Relaxed structures from a DFT study of the reaction O-H* + BMe3 → O-BMe2* + CH4 (first ligand exchange) on hydroxylated α-Al2O3(0001), with 15.3 bridging OH per nm²

They can include metastable forms, forms that only their symmetry keeps from distorting, and reference structures, such as a clean host or a free molecule. Many lattices were held, and may come from another functional. Learned potentials proposed many of the starting structures, and made any amorphous part.

A slab (49 Al, 1 B, 3 C, 30 H and 84 O atoms), relaxed in r2SCAN+rVV10 with the first 35 atoms held:
167
Lattice="12.5758 0 0 -6.2879 10.891 0 0 0 22.5" pbc="T T F"
Al 0.001 0 6
Al 8.085 1.556 6
Al 3.594 3.112 6
Al -0.897 4.668 6
Al 7.187 6.224 6
Al 2.696 7.78 6
Al -1.796 9.335 6
O 11.002 0.59 6.137
O 1.299 1.069 6.137
O 3.871 1.453 6.137
O 6.511 2.146 6.137
O 9.383 2.625 6.137
O -0.621 3.009 6.137
O 2.019 3.702 6.137
O 4.892 4.181 6.137
O 7.464 4.565 6.137
O -2.472 5.258 6.137
O 0.401 5.737 6.137
O 2.972 6.121 6.137
O 5.612 6.814 6.137
O -4.091 7.293 6.137
O -1.519 7.677 6.137
O 1.121 8.369 6.137
O 3.994 8.848 6.137
O 6.565 9.233 6.137
O -3.37 9.925 6.137
O -0.498 10.404 6.137
O 2.074 10.789 6.137
Al 5.391 1.038 7.002
Al 0.899 2.594 7.002
Al 8.984 4.149 7.002
Al 4.492 5.705 7.002
Al 0.001 7.261 7.002
Al -4.491 8.817 7.002
Al 3.594 10.373 7.002
Al 2.696 0.519 7.278
Al 10.78 2.075 7.278
Al 6.289 3.631 7.278
Al 1.798 5.188 7.28
Al -2.695 6.742 7.278
Al 5.39 8.298 7.28
Al 0.899 9.855 7.279
O 4.278 0.066 8.278
O 6.788 0.56 8.275
O 9.599 0.931 8.276
O -0.214 1.623 8.277
O 2.297 2.115 8.274
O 5.107 2.488 8.276
O 7.869 3.178 8.277
O 10.381 3.67 8.272
O 0.617 4.046 8.277
O 3.376 4.737 8.283
O 5.888 5.226 8.272
O 8.7 5.599 8.274
O -1.111 6.29 8.28
O 1.399 6.784 8.282
O 4.202 7.152 8.286
O 6.971 7.847 8.275
O -3.092 8.338 8.274
O -0.279 8.711 8.279
O 2.476 9.401 8.281
O 4.99 9.894 8.275
O -4.773 10.267 8.275
Al 0.002 0 9.148
Al 8.087 1.555 9.149
Al 3.595 3.11 9.146
Al -0.898 4.664 9.145
Al 7.184 6.221 9.145
Al -1.794 9.334 9.147
Al 2.692 7.783 9.161
Al 5.391 1.037 9.606
Al 0.898 2.594 9.605
Al 8.979 4.15 9.604
Al 4.483 5.707 9.612
Al 0.001 7.261 9.609
Al -4.492 8.82 9.603
Al 3.592 10.374 9.606
O 5.803 6.7 10.45
O 8.36 0.124 10.456
O 11.188 0.479 10.461
O 1.113 0.964 10.46
O 3.871 1.674 10.457
O 6.697 2.034 10.463
O 9.198 2.521 10.459
O -0.623 3.236 10.451
O 2.209 3.586 10.456
O 4.708 4.075 10.459
O 7.462 4.789 10.456
O -2.285 5.145 10.453
O 0.223 5.639 10.477
O 2.95 6.342 10.492
O 8.298 7.187 10.452
O -1.52 7.903 10.457
O 1.302 8.246 10.489
O 3.805 8.74 10.455
O 6.566 9.46 10.452
O -3.183 9.814 10.459
O -0.68 10.298 10.463
Al 2.697 0.517 11.384
Al 10.783 2.077 11.379
Al 6.292 3.63 11.383
Al 1.8 5.168 11.399
Al -2.703 6.742 11.369
Al 5.4 8.302 11.37
Al 0.906 9.854 11.382
Al 12.555 0.022 11.718
Al 8.064 1.579 11.716
Al 3.58 3.124 11.707
Al -0.918 4.692 11.707
Al 7.161 6.244 11.712
Al 2.69 7.792 11.744
Al -1.817 9.355 11.71
O 0.631 4.216 12.538
O 4.26 7.316 12.51
O 6.945 0.44 12.61
H 4.819 0.607 12.643
O 9.608 1.106 12.558
O -0.42 1.548 12.617
O 2.447 2.001 12.594
H 0.339 2.159 12.632
O 5.117 2.654 12.56
O 7.664 3.1 12.62
O -2.035 3.562 12.604
H 8.418 3.716 12.642
O 3.174 4.645 12.607
O 6.043 5.11 12.607
H 3.914 5.277 12.635
O 8.704 5.766 12.552
O -1.337 6.221 12.592
H -0.612 6.868 12.619
O 6.774 7.771 12.61
O -2.949 8.226 12.593
H 7.533 8.381 12.635
O -0.279 8.88 12.584
O 2.285 9.338 12.602
O 5.14 9.781 12.594
H 3.042 9.952 12.617
O -4.766 10.437 12.559
O -2.216 10.874 12.622
O 1.623 6.695 12.781
H 7.358 0.158 13.431
H 2.816 1.74 13.443
H -1.635 3.266 13.427
H 6.449 4.82 13.428
H 4.452 7.453 13.437
H -2.568 7.944 13.43
H 5.511 9.481 13.429
H 9.778 1.353 13.468
H 5.27 2.914 13.469
H 0.814 4.43 13.455
H 8.873 6.02 13.46
H -0.171 9.241 13.466
H -4.597 10.686 13.468
B 1.624 6.67 14.142
H -0.323 5.453 14.537
H 3.107 8.315 14.656
H 3.16 3.777 14.842
C 0.504 5.964 15.029
C 2.745 7.36 15.042
H 3.596 6.665 15.115
H 0.05 6.76 15.636
H 3.917 2.424 15.741
C 3.111 3.163 15.744
H 2.151 2.645 15.776
H 0.972 5.301 15.768
H 2.402 7.514 16.07
H 3.208 3.792 16.629

A slab (49 Al, 1 B, 3 C, 30 H and 84 O atoms), relaxed in r2SCAN+rVV10 with the first 35 atoms held:
167
Lattice="12.5758 0 0 -6.2879 10.891 0 0 0 22.5" pbc="T T F"
Al 0.001 0 6
Al 8.085 1.556 6
Al 3.594 3.112 6
Al -0.897 4.668 6
Al 7.187 6.224 6
Al 2.696 7.78 6
Al -1.796 9.335 6
O 11.002 0.59 6.137
O 1.299 1.069 6.137
O 3.871 1.453 6.137
O 6.511 2.146 6.137
O 9.383 2.625 6.137
O -0.621 3.009 6.137
O 2.019 3.702 6.137
O 4.892 4.181 6.137
O 7.464 4.565 6.137
O -2.472 5.258 6.137
O 0.401 5.737 6.137
O 2.972 6.121 6.137
O 5.612 6.814 6.137
O -4.091 7.293 6.137
O -1.519 7.677 6.137
O 1.121 8.369 6.137
O 3.994 8.848 6.137
O 6.565 9.233 6.137
O -3.37 9.925 6.137
O -0.498 10.404 6.137
O 2.074 10.789 6.137
Al 5.391 1.038 7.002
Al 0.899 2.594 7.002
Al 8.984 4.149 7.002
Al 4.492 5.705 7.002
Al 0.001 7.261 7.002
Al -4.491 8.817 7.002
Al 3.594 10.373 7.002
Al 2.695 0.518 7.279
Al 10.78 2.073 7.279
Al 6.289 3.631 7.278
Al 1.798 5.187 7.278
Al -2.695 6.743 7.277
Al 5.39 8.299 7.28
Al 0.9 9.855 7.278
O 4.276 0.068 8.279
O 6.787 0.561 8.276
O 9.599 0.932 8.277
O -0.215 1.623 8.282
O 2.295 2.115 8.279
O 5.107 2.49 8.278
O 7.87 3.178 8.279
O 10.382 3.67 8.276
O 0.616 4.043 8.279
O 3.376 4.731 8.279
O 5.887 5.224 8.278
O 8.699 5.599 8.274
O -1.113 6.29 8.277
O 1.398 6.781 8.276
O 4.207 7.152 8.278
O 6.97 7.847 8.276
O -3.093 8.34 8.273
O -0.281 8.711 8.276
O 2.478 9.402 8.277
O 4.991 9.895 8.276
O -4.774 10.269 8.278
Al 3.593 3.11 9.143
Al -0.897 4.667 9.142
Al 7.186 6.223 9.145
Al -1.795 9.334 9.146
Al 8.088 1.554 9.152
Al 2.696 7.779 9.152
Al 6.287 10.888 9.157
Al 5.394 1.038 9.606
Al 0.893 2.59 9.609
Al 8.978 4.148 9.605
Al 4.49 5.708 9.609
Al 0.002 7.265 9.603
Al -4.497 8.821 9.606
Al 3.592 10.371 9.61
O 8.306 7.188 10.449
O 8.359 0.125 10.457
O 11.186 0.479 10.467
O 1.111 0.965 10.469
O 3.869 1.677 10.458
O 6.693 2.04 10.466
O 9.196 2.521 10.464
O -0.619 3.235 10.469
O 2.193 3.586 10.48
O 4.693 4.079 10.473
O 7.463 4.792 10.459
O -2.288 5.147 10.455
O 0.213 5.633 10.464
O 2.966 6.322 10.462
O 5.802 6.702 10.46
O -1.519 7.902 10.452
O 1.312 8.247 10.463
O 3.807 8.737 10.452
O 6.563 9.459 10.46
O -3.183 9.814 10.461
O -0.681 10.298 10.46
Al 2.693 0.513 11.379
Al 10.777 2.069 11.39
Al 6.292 3.644 11.391
Al 1.787 5.188 11.38
Al -2.693 6.747 11.371
Al 5.39 8.294 11.406
Al 0.911 9.845 11.381
Al 12.549 0.01 11.732
Al 8.056 1.58 11.721
Al 3.591 3.117 11.699
Al -0.935 4.683 11.699
Al 7.184 6.257 11.707
Al 2.706 7.788 11.72
Al -1.81 9.357 11.712
O 6.934 0.438 12.601
H 4.844 0.587 12.638
O 9.597 1.106 12.564
O -0.43 1.537 12.633
O 2.472 1.994 12.629
O 5.124 2.661 12.566
O 7.655 3.106 12.625
O -2.05 3.558 12.605
O 0.581 4.265 12.642
O 3.155 4.616 12.649
O 6.035 5.147 12.588
O 8.719 5.77 12.556
O -1.315 6.221 12.602
O 1.583 6.662 12.63
H -0.579 6.859 12.596
O 4.233 7.374 12.602
O 6.792 7.775 12.604
O -2.937 8.226 12.596
H 7.537 8.398 12.624
O -0.271 8.868 12.552
O 2.283 9.319 12.6
O 5.12 9.776 12.584
H 3.047 9.924 12.633
O -4.762 10.44 12.56
O -2.211 10.877 12.621
H 0.327 2.144 12.684
H 8.412 3.718 12.654
H 4.46 6.435 12.695
H 7.307 0.161 13.443
H 2.92 1.63 13.399
H -1.641 3.275 13.428
H 2.655 4.288 13.403
H 0.543 4.79 13.448
H 2.079 6.439 13.426
H -2.551 7.947 13.431
H 5.373 9.41 13.436
H 9.768 1.346 13.475
H 5.301 2.932 13.467
H 6.373 4.903 13.453
H 8.872 6.046 13.46
H -0.104 9.104 13.466
H -4.607 10.666 13.477
H -0.645 6.188 14.848
H 1.458 9.095 14.811
H 3.302 7.199 15.168
H 2.704 5.542 15.458
H -0.152 9.013 15.616
C 2.584 6.596 15.734
B 1.109 7.134 15.718
C 0.894 8.688 15.662
C -0.113 6.16 15.814
H 0.133 5.116 16.03
H -0.854 6.504 16.545
H 1.339 9.158 16.55
H 2.9 6.656 16.788

A slab (49 Al, 1 B, 3 C, 30 H and 84 O atoms), relaxed in r2SCAN+rVV10 with the first 35 atoms held:
167
Lattice="12.5758 0 0 -6.2879 10.891 0 0 0 22.5" pbc="T T F"
Al 0.001 0 6
Al 8.085 1.556 6
Al 3.594 3.112 6
Al -0.897 4.668 6
Al 7.187 6.224 6
Al 2.696 7.78 6
Al -1.796 9.335 6
O 11.002 0.59 6.137
O 1.299 1.069 6.137
O 3.871 1.453 6.137
O 6.511 2.146 6.137
O 9.383 2.625 6.137
O -0.621 3.009 6.137
O 2.019 3.702 6.137
O 4.892 4.181 6.137
O 7.464 4.565 6.137
O -2.472 5.258 6.137
O 0.401 5.737 6.137
O 2.972 6.121 6.137
O 5.612 6.814 6.137
O -4.091 7.293 6.137
O -1.519 7.677 6.137
O 1.121 8.369 6.137
O 3.994 8.848 6.137
O 6.565 9.233 6.137
O -3.37 9.925 6.137
O -0.498 10.404 6.137
O 2.074 10.789 6.137
Al 5.391 1.038 7.002
Al 0.899 2.594 7.002
Al 8.984 4.149 7.002
Al 4.492 5.705 7.002
Al 0.001 7.261 7.002
Al -4.491 8.817 7.002
Al 3.594 10.373 7.002
Al 2.695 0.517 7.279
Al 10.78 2.073 7.279
Al 6.291 3.631 7.276
Al 1.796 5.192 7.28
Al -2.695 6.743 7.276
Al 5.389 8.299 7.282
Al 0.901 9.853 7.279
O 4.276 0.067 8.277
O 6.788 0.559 8.273
O 9.602 0.93 8.274
O -0.211 1.625 8.28
O 2.297 2.121 8.284
O 5.108 2.489 8.277
O 7.87 3.176 8.277
O 10.382 3.667 8.27
O 0.621 4.045 8.284
O 3.376 4.734 8.284
O 5.886 5.222 8.276
O 8.697 5.598 8.272
O -1.115 6.29 8.272
O 1.4 6.783 8.28
O 4.203 7.149 8.286
O 6.969 7.846 8.276
O -3.096 8.34 8.272
O -0.282 8.712 8.276
O 2.477 9.399 8.282
O 4.993 9.894 8.275
O -4.774 10.27 8.277
Al 8.093 1.55 9.148
Al 3.599 3.114 9.133
Al -0.902 4.667 9.14
Al 7.186 6.221 9.146
Al -1.798 9.332 9.148
Al 0.001 0.002 9.152
Al 2.693 7.783 9.182
Al 5.398 1.028 9.6
Al 0.903 2.601 9.617
Al 8.98 4.144 9.602
Al 4.485 5.711 9.604
Al -0.006 7.268 9.601
Al -4.496 8.818 9.606
Al 3.594 10.362 9.612
O 8.36 0.121 10.449
O 3.866 1.666 10.446
O -2.291 5.137 10.444
O -1.53 7.903 10.441
O 11.191 0.478 10.462
O 1.119 0.97 10.47
O 6.7 2.031 10.455
O 9.198 2.516 10.46
O -0.62 3.233 10.459
O 2.213 3.606 10.509
O 4.704 4.073 10.473
O 7.464 4.788 10.454
O 0.203 5.639 10.451
O 2.958 6.323 10.489
O 5.801 6.696 10.454
O 8.299 7.185 10.452
O 1.306 8.228 10.48
O 3.803 8.731 10.46
O 6.566 9.462 10.458
O -3.186 9.81 10.463
O -0.682 10.293 10.456
Al 2.694 0.5 11.387
Al 10.781 2.069 11.387
Al 6.315 3.627 11.374
Al 1.739 5.235 11.392
Al -2.694 6.738 11.367
Al 5.387 8.3 11.381
Al 0.911 9.843 11.373
Al 12.553 0.019 11.725
Al 8.066 1.566 11.718
Al 3.609 3.064 11.67
Al -0.928 4.674 11.699
Al 7.17 6.253 11.712
Al -1.809 9.344 11.718
Al 2.65 7.744 11.805
O 5.141 2.643 12.538
H 4.114 5.34 12.547
O 4.264 7.302 12.525
O -0.258 8.866 12.53
O 6.934 0.439 12.595
H 4.85 0.572 12.632
O 9.608 1.098 12.555
O -0.425 1.542 12.625
O 2.482 2.023 12.631
O 7.666 3.096 12.616
O -2.044 3.553 12.599
H 8.425 3.706 12.646
O 0.629 4.237 12.573
O 3.362 4.684 12.606
O 6.037 5.113 12.592
O 8.705 5.762 12.55
O -1.332 6.204 12.562
H -0.585 6.822 12.635
O 6.775 7.772 12.61
O -2.937 8.216 12.6
H 7.533 8.381 12.641
O 2.276 9.333 12.584
O 5.134 9.779 12.596
H 3.047 9.927 12.609
O -4.763 10.451 12.568
O -2.213 10.873 12.613
H 0.322 2.165 12.671
O 1.695 6.564 12.792
H 7.306 0.137 13.429
H 2.889 1.695 13.438
H -1.664 3.283 13.44
H 0.674 4.657 13.44
H 6.412 4.838 13.434
H -2.556 7.935 13.437
H 5.468 9.489 13.449
H 9.784 1.312 13.472
H 5.354 2.79 13.459
H 2.955 4.82 13.509
H 8.888 6.011 13.457
H 4.369 7.491 13.461
H -0.044 8.993 13.456
H -4.605 10.68 13.484
B 1.731 6.464 14.376
H -0.282 7.561 14.732
H 2.632 8.573 14.698
H 1.807 4.011 14.838
H -0.478 5.828 14.791
C 0.232 6.634 15.018
H 3.366 4.805 15.125
C 2.275 4.981 15.071
H 3.793 7.283 15.084
C 2.724 7.556 15.088
H 2.017 5.166 16.117
H 0.321 6.666 16.11
H 2.475 7.601 16.156

A slab (49 Al, 1 B, 3 C, 30 H and 84 O atoms), relaxed in r2SCAN+rVV10 with the first 35 atoms held:
167
Lattice="12.5758 0 0 -6.2879 10.891 0 0 0 22.5" pbc="T T F"
Al 0.001 0 6
Al 8.085 1.556 6
Al 3.594 3.112 6
Al -0.897 4.668 6
Al 7.187 6.224 6
Al 2.696 7.78 6
Al -1.796 9.335 6
O 11.002 0.59 6.137
O 1.299 1.069 6.137
O 3.871 1.453 6.137
O 6.511 2.146 6.137
O 9.383 2.625 6.137
O -0.621 3.009 6.137
O 2.019 3.702 6.137
O 4.892 4.181 6.137
O 7.464 4.565 6.137
O -2.472 5.258 6.137
O 0.401 5.737 6.137
O 2.972 6.121 6.137
O 5.612 6.814 6.137
O -4.091 7.293 6.137
O -1.519 7.677 6.137
O 1.121 8.369 6.137
O 3.994 8.848 6.137
O 6.565 9.233 6.137
O -3.37 9.925 6.137
O -0.498 10.404 6.137
O 2.074 10.789 6.137
Al 5.391 1.038 7.002
Al 0.899 2.594 7.002
Al 8.984 4.149 7.002
Al 4.492 5.705 7.002
Al 0.001 7.261 7.002
Al -4.491 8.817 7.002
Al 3.594 10.373 7.002
Al 2.695 0.517 7.279
Al 10.78 2.072 7.279
Al 6.291 3.63 7.277
Al 1.796 5.191 7.28
Al -2.695 6.743 7.275
Al 5.389 8.299 7.282
Al 0.901 9.853 7.278
O 4.275 0.069 8.277
O 6.788 0.56 8.274
O 9.601 0.929 8.275
O -0.211 1.624 8.278
O 2.297 2.122 8.286
O 5.109 2.491 8.281
O 7.871 3.175 8.277
O 10.38 3.668 8.269
O 0.623 4.045 8.284
O 3.377 4.733 8.286
O 5.886 5.219 8.277
O 8.698 5.597 8.272
O -1.117 6.29 8.267
O 1.4 6.783 8.278
O 4.202 7.148 8.288
O 6.97 7.845 8.275
O -3.096 8.341 8.27
O -0.282 8.712 8.275
O 2.477 9.4 8.28
O 4.993 9.893 8.275
O -4.774 10.271 8.276
Al 3.599 3.114 9.138
Al -0.904 4.668 9.135
Al 7.188 6.22 9.145
Al -1.799 9.335 9.148
Al 0.002 0.001 9.15
Al 8.092 1.549 9.151
Al 2.692 7.784 9.178
Al 5.399 1.029 9.603
Al 0.903 2.602 9.618
Al 8.98 4.141 9.603
Al 4.486 5.709 9.607
Al -0.01 7.275 9.598
Al -4.492 8.816 9.605
Al 3.593 10.361 9.612
O -0.627 3.23 10.447
O -2.292 5.137 10.449
O 0.192 5.645 10.44
O 5.81 6.693 10.445
O -1.536 7.898 10.436
O 8.36 0.115 10.455
O 11.192 0.473 10.461
O 1.119 0.972 10.471
O 3.867 1.672 10.45
O 6.701 2.031 10.459
O 9.199 2.512 10.46
O 2.221 3.611 10.512
O 4.702 4.081 10.493
O 7.467 4.785 10.456
O 2.955 6.315 10.491
O 8.303 7.183 10.453
O 1.311 8.23 10.475
O 3.802 8.729 10.458
O 6.568 9.461 10.455
O -3.188 9.813 10.461
O -0.683 10.293 10.452
Al 2.695 0.506 11.386
Al 10.781 2.064 11.384
Al 6.319 3.627 11.383
Al 1.72 5.241 11.372
Al -2.687 6.738 11.375
Al 5.393 8.294 11.365
Al 0.91 9.838 11.385
Al 12.552 0.014 11.725
Al 8.068 1.559 11.723
Al 3.613 3.074 11.683
Al -0.933 4.667 11.693
Al 7.177 6.249 11.711
Al -1.811 9.346 11.714
Al 2.653 7.744 11.799
O 5.146 2.642 12.543
O 0.637 4.217 12.516
O 4.275 7.27 12.488
O -0.264 8.874 12.502
O 6.935 0.435 12.596
H 4.853 0.566 12.632
O 9.612 1.09 12.554
O -0.424 1.539 12.622
O 2.487 2.03 12.643
O 7.674 3.09 12.621
O -2.042 3.546 12.598
H 8.436 3.696 12.649
O 6.057 5.11 12.604
H 4.047 5.407 12.638
O 8.716 5.763 12.553
O -1.313 6.192 12.59
H -0.551 6.797 12.619
O 6.776 7.769 12.606
O -2.933 8.215 12.599
H 7.533 8.379 12.637
O 2.28 9.312 12.616
O 5.136 9.765 12.593
H 3.046 9.911 12.637
O -4.762 10.452 12.566
O -2.217 10.876 12.61
H 0.324 2.16 12.663
O 3.361 4.678 12.7
O 1.671 6.575 12.779
H 7.277 0.118 13.437
H 2.907 1.676 13.434
H -1.661 3.273 13.438
H 0.679 4.6 13.402
H 6.45 4.831 13.436
H 4.428 7.436 13.421
H -2.554 7.951 13.443
H -0.046 8.851 13.437
H 5.482 9.467 13.439
H 9.788 1.304 13.471
H 5.366 2.789 13.462
H 2.883 4.784 13.549
H 8.889 6.016 13.461
H -4.604 10.674 13.484
B 1.696 6.556 14.367
H -0.469 7.338 14.667
H 3.387 8.083 14.771
H 2.007 4.148 14.857
H 3.996 6.403 14.896
H 0.799 8.595 14.886
C 3.117 7.053 15.044
C 0.553 7.529 15.017
H 0.357 4.715 15.052
C 1.407 5.052 15.078
H 1.598 5.237 16.139
H 2.971 7.076 16.13
H 0.526 7.386 16.104

A slab (49 Al, 1 B, 3 C, 30 H and 84 O atoms), relaxed in r2SCAN+rVV10 with the first 35 atoms held:
167
Lattice="12.5758 0 0 -6.2879 10.891 0 0 0 22.5" pbc="T T F"
Al 0.001 0 6
Al 8.085 1.556 6
Al 3.594 3.112 6
Al -0.897 4.668 6
Al 7.187 6.224 6
Al 2.696 7.78 6
Al -1.796 9.335 6
O 11.002 0.59 6.137
O 1.299 1.069 6.137
O 3.871 1.453 6.137
O 6.511 2.146 6.137
O 9.383 2.625 6.137
O -0.621 3.009 6.137
O 2.019 3.702 6.137
O 4.892 4.181 6.137
O 7.464 4.565 6.137
O -2.472 5.258 6.137
O 0.401 5.737 6.137
O 2.972 6.121 6.137
O 5.612 6.814 6.137
O -4.091 7.293 6.137
O -1.519 7.677 6.137
O 1.121 8.369 6.137
O 3.994 8.848 6.137
O 6.565 9.233 6.137
O -3.37 9.925 6.137
O -0.498 10.404 6.137
O 2.074 10.789 6.137
Al 5.391 1.038 7.002
Al 0.899 2.594 7.002
Al 8.984 4.149 7.002
Al 4.492 5.705 7.002
Al 0.001 7.261 7.002
Al -4.491 8.817 7.002
Al 3.594 10.373 7.002
Al 2.695 0.518 7.279
Al 10.78 2.073 7.279
Al 6.289 3.631 7.278
Al 1.798 5.188 7.278
Al -2.695 6.743 7.277
Al 5.39 8.299 7.28
Al 0.9 9.854 7.278
O 4.277 0.068 8.279
O 6.788 0.561 8.276
O 9.599 0.932 8.277
O -0.215 1.623 8.282
O 2.295 2.115 8.279
O 5.107 2.49 8.278
O 7.87 3.178 8.278
O 10.382 3.67 8.275
O 0.617 4.043 8.279
O 3.376 4.731 8.279
O 5.887 5.224 8.277
O 8.699 5.599 8.274
O -1.113 6.29 8.277
O 1.398 6.781 8.276
O 4.206 7.152 8.278
O 6.97 7.847 8.276
O -3.093 8.34 8.273
O -0.281 8.711 8.276
O 2.478 9.402 8.277
O 4.991 9.895 8.276
O -4.774 10.268 8.278
Al 3.593 3.11 9.143
Al -0.897 4.667 9.142
Al 7.185 6.223 9.145
Al -1.795 9.334 9.147
Al 8.089 1.554 9.152
Al 2.695 7.779 9.153
Al 6.287 10.888 9.157
Al 5.393 1.038 9.607
Al 0.893 2.59 9.609
Al 8.978 4.149 9.604
Al 4.489 5.708 9.609
Al 0.002 7.265 9.604
Al -4.497 8.821 9.606
Al 3.592 10.371 9.61
O 8.306 7.187 10.449
O 8.36 0.124 10.458
O 11.187 0.479 10.467
O 1.111 0.965 10.469
O 3.869 1.677 10.458
O 6.695 2.039 10.465
O 9.196 2.522 10.462
O -0.621 3.235 10.466
O 2.194 3.586 10.479
O 4.693 4.079 10.473
O 7.463 4.792 10.457
O -2.289 5.147 10.455
O 0.211 5.633 10.463
O 2.965 6.322 10.463
O 5.801 6.702 10.459
O -1.52 7.901 10.453
O 1.312 8.247 10.463
O 3.805 8.738 10.454
O 6.562 9.459 10.46
O -3.183 9.813 10.462
O -0.68 10.298 10.46
Al 2.693 0.513 11.38
Al 10.778 2.069 11.387
Al 6.293 3.643 11.389
Al 1.785 5.186 11.38
Al -2.693 6.746 11.373
Al 5.388 8.294 11.406
Al 0.912 9.845 11.382
Al 12.549 0.01 11.733
Al 8.057 1.58 11.72
Al 3.592 3.118 11.701
Al -0.936 4.683 11.698
Al 7.183 6.257 11.705
Al 2.703 7.789 11.722
Al -1.81 9.356 11.713
O 6.938 0.438 12.604
H 4.842 0.589 12.638
O 9.599 1.108 12.564
O -0.429 1.538 12.631
O 2.472 1.995 12.629
O 5.127 2.656 12.559
O 7.655 3.106 12.624
O -2.049 3.557 12.605
O 0.583 4.257 12.63
O 6.033 5.145 12.585
O 8.716 5.769 12.554
O -1.319 6.217 12.608
O 1.579 6.658 12.629
H -0.579 6.852 12.61
O 4.232 7.374 12.6
O 6.791 7.774 12.603
O -2.937 8.226 12.598
H 7.537 8.398 12.624
O -0.27 8.868 12.55
O 2.278 9.315 12.613
O 5.12 9.776 12.585
H 3.043 9.917 12.646
O -4.762 10.439 12.559
O -2.212 10.877 12.621
H 0.327 2.147 12.68
H 8.411 3.719 12.653
O 3.156 4.617 12.653
H 4.458 6.435 12.697
H 7.333 0.147 13.431
H 2.917 1.634 13.403
H -1.634 3.273 13.425
H 2.657 4.29 13.408
H 0.548 4.762 13.449
H 2.075 6.439 13.426
H -2.546 7.942 13.429
H 5.375 9.409 13.436
H 9.773 1.367 13.469
H 5.322 2.903 13.463
H 6.369 4.902 13.451
H 8.863 6.045 13.459
H -0.096 9.1 13.464
H -4.604 10.662 13.477
H -0.642 5.813 14.903
H 3.011 7.766 15.019
H 2.994 6.039 15.449
H 0.863 9.286 15.353
H -0.749 8.507 15.486
H 0.645 4.832 15.671
C 0.099 5.781 15.715
C 2.555 7.017 15.675
B 0.99 7.074 15.688
C 0.293 8.476 15.822
H -0.501 5.768 16.635
H 2.89 7.274 16.692
H 0.264 8.719 16.896
